Computed values

Fe2AlSe2 (space group I4/mmm) / GGA-PBEsol / DOS near EF (about ±0.2 eV): 0.514 states/eV per atom / spin polarisation near the Fermi level: 3.19 % / largest atomic spin magnetic moment: 2.598 μ_B / MCA energy (positive for easy-axis anisotropy): 0.166 meV/atom / MCA energy density (+ easy axis, − easy plane): 1.559 MJ/m³ / atomic orbital magnetic moment (most magnetic element): 0.072 μ_B
Bi2ScSe4 (space group R-3m, No. 166) / HSE06 / DOS near EF (about ±0.2 eV): 0.383 states/eV per atom
SrCaFeSnO6 (space group F-43m) / LAK / DOS near EF (about ±0.2 eV): 0.135 states/eV per atom / spin polarisation near the Fermi level: 100 % / largest atomic spin magnetic moment: 3.578 μ_B
Ti4IrNi3 (space group R-3m) / HSE06 / DOS near EF (about ±0.2 eV): 0.742 states/eV per atom
Sc2Co2Al (space group Immm) / r²SCAN / DOS near EF (about ±0.2 eV): 0.787 states/eV per atom / G_VRH: 39.13 GPa / Hill-averaged Young's modulus: 106.2 GPa / Voigt-Reuss-Hill Poisson ratio ν_VRH: 0.356 / polycrystalline longitudinal sound velocity: 5.937 km/s / vt (polycrystal): 2.804 km/s
Mg2Sc2Co (space group I4/mmm), at 2 GPa / LAK / DOS near EF (about ±0.2 eV): 0.292 states/eV per atom / spin polarisation near the Fermi level: 46.37 % / largest atomic spin magnetic moment: 1.655 μ_B
AlMn3Ta2 (space group P4/mmm, No. 123) / r2SCAN+SOC / DOS near EF (about ±0.2 eV): 0.459 states/eV per atom / largest atomic spin magnetic moment: 3.280 μ_B / magnitude of the largest atomic orbital magnetic moment: 0.014 μ_B
BiIn (space group P4/nmm, No. 129), +4.5% biaxial strain in the (100) plane / GGA-PBEsol (remark: doubtful) / DOS near EF (about ±0.2 eV): 0.314 states/eV per atom / average band velocity magnitude at EF: 6.257 10⁵ m/s / strain energy: 17.86 meV/atom
CuNiPt6 (space group I4/mmm, No. 139) / v2-sregTM / DOS near EF (about ±0.2 eV): 1.478 states/eV per atom
Al3AuCu2 (space group P4/mmm, No. 123) / LAK / DOS near EF (about ±0.2 eV): 0.218 states/eV per atom
Cu4NiSr (space group P-6m2, No. 187) / vdW-DF-cx / DOS near EF (about ±0.2 eV): 0.329 states/eV per atom
Hf4TaN4 (space group I4/m) / HSE06 / DOS near EF (about ±0.2 eV): 0.210 states/eV per atom
Ba5AuZn4 (space group P4/mmm), -1.5% uniaxial strain along [100] / r²SCAN / DOS near EF (about ±0.2 eV): 0.849 states/eV per atom / strain energy: 0.868 meV/atom / uniaxial tensile stress (negative in compression): -0.591 GPa
CuNiRu (space group Imm2, No. 44) / WC / DOS near EF (about ±0.2 eV): 1.525 states/eV per atom / average band velocity magnitude at EF: 2.048 10⁵ m/s
CuSnSr (space group P6_3/mmc, No. 194) / MS0 / DOS near EF (about ±0.2 eV): 0.766 states/eV per atom
WNi3 (space group P63/mmc) / r²SCAN / DOS near EF (about ±0.2 eV): 0.911 states/eV per atom
LaRuZn4 (space group F-43m, No. 216) / MS2 / DOS near EF (about ±0.2 eV): 0.529 states/eV per atom
ZnAu2Ga (space group P63/mmc), at 10 GPa / vdW-DF3-opt2 / DOS near EF (about ±0.2 eV): 0.186 states/eV per atom
AgBa5Zn4 (space group P4/mmm, No. 123) / GAM / DOS near EF (about ±0.2 eV): 0.957 states/eV per atom
AlCoCu (space group I4mm, No. 107) / LDA / DOS near EF (about ±0.2 eV): 0.491 states/eV per atom / average band velocity magnitude at EF: 3.859 10⁵ m/s
ScNi2Pt2Au (space group Imm2), +0.8% biaxial strain in the (001) plane / HSE06 / DOS near EF (about ±0.2 eV): 0.423 states/eV per atom / strain energy: 1.678 meV/atom / average in-plane normal stress (+ tensile, − compressive): 2.260 GPa
TaIr2 (space group Fd-3m), on the lattice of TaCo2 / mBEEF / DOS near EF (about ±0.2 eV): 0.795 states/eV per atom
HfNb2WC3 (space group R3m), at 3 GPa / SOGGA11 / DOS near EF (about ±0.2 eV): 0.367 states/eV per atom
IrMoNi3Ru3 (space group P-4m2, No. 115) / LDA / DOS near EF (about ±0.2 eV): 1.125 states/eV per atom